Q: What does LAK on r2SCAN geometries give for a Zn atom (neighbours O at 1.94, 1.98 and 2.06 Å; H at 1.72 and 1.74 Å; nearest metal Zn at 2.71 Å; 1.72 Å from the defect) at an O vacancy holding two H (charge +1; as two H on metals; the missing O was bonded to 1 Ga and 3 Zn; nearest metals Zn at 1.8 Å, Zn at 1.9 Å, Zn at 2.6 Å, Ga at 3.1 Å and In at 3.4 Å) in amorphous InGaZnO4 (a-InGaZnO4) (remark: a learned potential made the glass; the structure isn't a minimum in HSE06; the isotropic part lacks core polarization; this form is never the stable one in HSE06)?
A: The Fermi contact term a_iso for ⁶⁷Zn is -50.3 MHz, the ⁶⁷Zn HFC tensor principal value of least magnitude is -30.8 MHz, the intermediate-magnitude principal value of the ⁶⁷Zn hyperfine tensor is -56.8 MHz and the ⁶⁷Zn hyperfine coupling Azz (largest-magnitude principal value) is -63.4 MHz.

Task: estimate the r²SCAN result for a Zn atom (neighbours O at 1.91, 1.94 and 1.97 Å; nearest metal Ga at 2.91 Å; 1.96 Å from the defect) at an O vacancy (charge +1; the missing O was bonded to 2 Ga and 1 Zn; nearest metals Ga at 1.8 Å, Zn at 2.0 Å, Ga at 2.7 Å, Ga at 3.5 Å and Ga at 3.6 Å) in amorphous Ga-Zn mixed oxide with a molar Ga-to-Zn ratio of 1:1 (remark: not checked against measurements; a learned potential made the glass; the isotropic part lacks core polarization; this form is never the stable one in HSE06).
Answer: Fermi contact term a_iso for ⁶⁷Zn 55.9 MHz, ⁶⁷Zn HFC tensor principal value of least magnitude 50.6 MHz, intermediate-magnitude principal value of the ⁶⁷Zn hyperfine tensor 51.9 MHz and ⁶⁷Zn hyperfine coupling Azz (largest-magnitude principal value) 65.2 MHz

Q: What does r²SCAN give for a Zn atom (neighbours O at 1.94, 1.94, 1.99 and 2.14 Å; nearest metal Ga at 2.80 Å; 3.04 Å from the defect) at an O vacancy holding one H (charge 0; as H on metal; the missing O was bonded to 1 Ga and 2 Zn; nearest metals Ga at 1.8 Å, Zn at 1.9 Å, Zn at 2.1 Å, Zn at 3.0 Å and Ga at 3.4 Å) in amorphous Ga-Zn mixed oxide with a molar Ga-to-Zn ratio of 1:2 (remark: not checked against measurements; a learned potential made the glass; the isotropic part lacks core polarization; this form is never the stable one in HSE06)?
A: The Fermi contact term a_iso for ⁶⁷Zn is 9.6 MHz, the ⁶⁷Zn HFC tensor principal value of least magnitude is 8.6 MHz, the intermediate-magnitude principal value of the ⁶⁷Zn hyperfine tensor is 8.9 MHz and the ⁶⁷Zn hyperfine coupling Azz (largest-magnitude principal value) is 11.3 MHz.

Q: What does LAK on r2SCAN geometries give for a Zn atom (neighbours O at 1.88, 1.91 and 1.94 Å; H at 1.73 Å; nearest metal Ga at 2.85 Å; 1.73 Å from the defect) at interstitial H (charge 0; as H on metal; nearest metals Zn at 1.7 Å, Zn at 2.0 Å, Ga at 2.6 Å, Ga at 3.3 Å and In at 3.3 Å) in amorphous In-Ga-Zn oxide (In:Ga:Zn = 1:1:2) (remark: a learned potential made the glass; the structure isn't a minimum in HSE06; the isotropic part lacks core polarization; this form is never the stable one in HSE06)?
A: The Fermi contact term a_iso for ⁶⁷Zn is -49.8 MHz, the ⁶⁷Zn HFC tensor principal value of least magnitude is -32.9 MHz, the intermediate-magnitude principal value of the ⁶⁷Zn hyperfine tensor is -52.3 MHz and the ⁶⁷Zn hyperfine coupling Azz (largest-magnitude principal value) is -64.2 MHz.

Task: estimate the r²SCAN result for a Zn atom (neighbours O at 1.89, 1.91, 2.12 and 2.15 Å; H at 1.71 Å; nearest metal Ga at 2.85 Å; 1.71 Å from the defect) at interstitial H (charge 0; as H on metal; nearest metals Zn at 1.7 Å, Zn at 1.7 Å, Ga at 2.5 Å, Zn at 2.9 Å and In at 3.4 Å) in amorphous InGaZnO_x (In/Ga/Zn molar ratio 1/3/6) (remark: a learned potential made the glass; the structure isn't a minimum in HSE06; the isotropic part lacks core polarization; this form is never the stable one in HSE06).
Answer: Fermi contact term a_iso for ⁶⁷Zn -55.1 MHz, ⁶⁷Zn HFC tensor principal value of least magnitude -35.3 MHz, intermediate-magnitude principal value of the ⁶⁷Zn hyperfine tensor -57.8 MHz and ⁶⁷Zn hyperfine coupling Azz (largest-magnitude principal value) -72.0 MHz

Q: What does HSE06 on r2SCAN geometries give for a Zn atom (neighbours O at 1.96, 2.03 and 2.06 Å; nearest metal Zn at 2.55 Å; 4.14 Å from the defect) at an O vacancy holding one H (charge 0; as H on metal; the missing O was bonded to 1 Ga and 2 Zn; nearest metals Ga at 1.6 Å, Zn at 2.1 Å, Zn at 2.9 Å, Zn at 3.1 Å and Zn at 3.5 Å) in amorphous Ga-Zn mixed oxide with a molar Ga-to-Zn ratio of 1:5 (remark: not checked against measurements; a learned potential made the glass; the isotropic part lacks core polarization; this form is never the stable one in HSE06)?
A: The Fermi contact term a_iso for ⁶⁷Zn is 273 MHz, the ⁶⁷Zn HFC tensor principal value of least magnitude is 261 MHz, the intermediate-magnitude principal value of the ⁶⁷Zn hyperfine tensor is 264 MHz and the ⁶⁷Zn hyperfine coupling Azz (largest-magnitude principal value) is 295 MHz.

Task: estimate the LAK on r2SCAN geometries result for a Zn atom (neighbours O at 1.91, 1.95 and 2.02 Å; nearest metal Zn at 2.66 Å; 2.32 Å from the defect) at an O vacancy (charge +1; the missing O was bonded to 1 In and 3 Zn; nearest metals Zn at 1.3 Å, Zn at 1.7 Å, Zn at 2.3 Å, In at 2.6 Å and Zn at 3.3 Å) in amorphous In-Zn mixed oxide with a molar In-to-Zn ratio of 1:5 (remark: not checked against measurements; a learned potential made the glass; it may ionize in a larger cell; the isotropic part lacks core polarization; this form is never the stable one in HSE06).
Answer: Fermi contact term a_iso for ⁶⁷Zn 5.6 MHz, ⁶⁷Zn HFC tensor principal value of least magnitude 3.8 MHz, intermediate-magnitude principal value of the ⁶⁷Zn hyperfine tensor 5.3 MHz and ⁶⁷Zn hyperfine coupling Azz (largest-magnitude principal value) 7.8 MHz